Ca-Zn-Ga compound CaZn10Ga2 in Fmmm; r2SCAN; first-neighbor distance r(Zn–Zn): 2.52 Å; first-neighbor distance r(Zn–Ga): 2.61 Å; first-neighbor distance r(Ca–Zn): 3.14 Å
barium zinc germanide (Ba3Zn2Ge3) in Cmcm; r2SCAN; Ba 5p electron count per atom (filled states): 6.0; EF-referenced center of mass of the occupied Ba 5p partial DOS: -14.13 eV; Zn 3d electron count per atom (filled states): 10; EF-referenced center of mass of the occupied Zn 3d partial DOS: -7.60 eV; Ge 4s electron count per atom (filled states): 1.7; EF-referenced center of mass of the occupied Ge 4s partial DOS: -8.27 eV
Ca2Os2Ge2C in C2/m; r2SCAN; unscreened Drude plasma energy: 3.42 eV; minimum principal-axis bare plasma energy ħω_p,min: 1.99 eV; first (lowest) plasmon energy: 16.61 eV; solar absorptance αs (opaque): 55 %; visible light transmittance of a 10 nm film: 35 %; width of the energy range where the principal components of Re ε differ in sign: 0.00 eV
AuSb2S2 in P21/m; r²SCAN+rVV10; absorption cross section per particle volume (C_abs/V) for a small sphere immersed in water, 400 to 700 nm: 9.8 μm²/μm³; absorption cross section per particle volume (C_abs/V) for a small sphere immersed in water, 700 to 1350 nm: 2.9 μm²/μm³